crystal, space group, functional, 589 nm reflectivity [%], real part of the complex refractive index at 589 nm, imaginary refractive index (589 nm), real part of the complex refractive index at 193 nm, imaginary refractive index (193 nm)
BaSrTaNbO6, F-43m, LDA, 8.090, 0.872, 0.539, 2.077, 1.605